Computed values

CdIn4P4Se in R3m, O_P defect, 3a site, fractional coordinates 0, 0, 0.05, growth limit where the defect forms most readily by r2SCAN+rVV10 with HSE06 band edges => formation energy with Fermi level at valence band top (charge +1) 0.68 eV, formation energy with Fermi level at valence band top (charge 0) 1.84 eV, formation energy with Fermi level at valence band top (charge -1) 3.28 eV
ordered Hg0.5Cd0.5Te0.5Se0.5 in R3m, Sm_Hg defect, at the allowed chemical potentials that minimize its formation energy by r2SCAN+rVV10 with HSE06 band edges => formation energy with Fermi level at valence band top (charge +1) 1.39 eV, formation energy with Fermi level at valence band top (charge 0) 1.79 eV
stannite-type Cu2ZnSnS4, Ni_Sn defect, at the allowed chemical potentials that minimize its formation energy by r2SCAN with HSE06 band edges => formation energy with Fermi level at valence band top (charge -1) 1.68 eV, formation energy with Fermi level at valence band top (charge -2) 2.97 eV
BiMg2O2(PO4) in Pnma, V_Bi defect, at the allowed chemical potentials that minimize its formation energy by r2SCAN with HSE06 band edges => formation energy with Fermi level at valence band top (charge +2) 2.90 eV, formation energy with Fermi level at valence band top (charge +1) 3.67 eV, formation energy with Fermi level at valence band top (charge -2) 8.26 eV, formation energy with Fermi level at valence band top (charge -3) 11.40 eV
α-FeP4, As_P defect, site 4e, (x, y, z) = (0.07, 0.72, 0.86), μ limit with the lowest defect E_form by r2SCAN with HSE06 band edges => formation energy with Fermi level at valence band top (charge 0) 0.20 eV
Bi2MgO4 in C2/m, Sm_Bi defect, at the allowed chemical potentials that minimize its formation energy by r2SCAN with HSE06 band edges => formation energy with Fermi level at valence band top (charge +2) 0.48 eV, formation energy with Fermi level at valence band top (charge +1) 0.32 eV, formation energy with Fermi level at valence band top (charge 0) 0.88 eV
CsNb4Br11 in Pmma, Se on Br's site, site 4j at 0.09 0.5 0.22, in the growth that favours it most by r2SCAN+rVV10 with HSE06 band edges => formation energy with Fermi level at valence band top (charge +1) 0.00 eV, formation energy with Fermi level at valence band top (charge 0) 0.06 eV, formation energy with Fermi level at valence band top (charge -1) 0.95 eV
Ag2VO2(AsO4) in P-1, Ag vacancy, site 2i at 0.11 0.39 0.21, in the growth that favours it most by r2SCAN with HSE06 band edges (remark: further charges may be stable) => formation energy with Fermi level at valence band top (charge 0) 1.19 eV, formation energy with Fermi level at valence band top (charge -1) 2.04 eV